Simulation summary

* La10Sn4O3 (I4/mmm): PBEsol electronic DOS in a window of about ±0.4 eV centered on the Fermi energy 0.866 states/eV per atom
* Al$_{3}$GaCu$_{4}$Y$_{2}$ (P$\bar{4}$m2, tetragonal), Si-on-Ga substitution, site fraction 1/4: HSE06 energy of substitution -0.1 eV
* Na2ZnSn2S6 (Fdd2), Sb substituting for Sn, 1 in 8: vdW-DF2 (remark: doubtful) computed largest spacing between adjacent energy levels near the Fermi level 0.407 eV [observed: undoped Na2ZnSn2S6 (orthorhombic, Fdd2): band gap = 2.71 eV]
* Lu2ZrO5 (Cmcm), (010) surface, 10.9 Å film: HSE06 computed band gap 4.4 eV
* GaIn$_{3}$N$_{2}$As$_{2}$ (Cm, monoclinic), neutral H interstitial defect, cell size N$_{atoms}$ = 48: r2SCAN maximum atomic displacement in the host lattice 0.760 Å
* HfO2 (Pmn21): LDA computed band gap 3.7 eV [observed: HfO2 (phase not stated): band gap = 5.8 eV]
* Ti3FeRh2 (P4/mmm), (110) surface, 6.2 Å film: HSE06 (remark: doubtful: it includes the strain energy of another functional's geometry) specific surface energy 2.4 J/m²
* Ca4InSb (P4/mmm), Sn substituting for Sb, 1 in 4: r2SCAN energy of substitution 1.2 eV
* AlB3N2P2 (Cm): HSE06+D3 average interlayer spacing 6.296 Å
* Co$_{3}$Ta (I4/mmm, tetragonal): BEEF-vdW (remark: doubtful: it includes the strain energy of another functional's geometry) E$_{f}$ -0.1 eV/atom
* WTiN$_{2}$ (P3m1, trigonal): HSE03 electronic DOS in a window of about ±0.4 eV centered on the Fermi energy 0.490 states/eV per atom
* (10$\bar{1}$0) Sr$_{7}$Ba$_{2}$ surface (P$\bar{3}$m1, trigonal), film thickness 11.6 Å: HSE06 electronic DOS in a window of about ±0.2 eV centered on the Fermi energy 1.390 states/eV per atom
* Cu$_{5}$Rh (R32, rhombohedral), neutral Cu-site vacancy (next to 10 Cu and 2 Rh), 24-atom supercell, Cu-rich conditions: PBEsol E$_{form}$ 1.3 eV
* TiHf$_{2}$S$_{4}$Se$_{2}$ (Cm, monoclinic): r2SCAN+D3(BJ) cell volume per atom 22 Å³/atom
* Cr$_{2}$MnO$_{8}$, neutral Mn antisite on the Cr site in a sheet, cell size N$_{atoms}$ = 33: HSE06 conduction band minimum below the vacuum level 7.4 eV
* Ti2TaSb (P42/mmc), neutral Sb-on-Ta antisite, 32-atom cell: r2SCAN electronic DOS in a window of about ±0.4 eV centered on the Fermi energy 1.009 states/eV per atom